Computed values

Crystal, Symmetry, Case, Method, "Shortest Ce–Ge separation, defect charge 0 [Å]", off-centre displacement of the Ce atom at charge 0 [Å]
zinc-blende GeSi, F-43m, Ce on Si's site, DD-RSH-CAM, 2.80, 1.19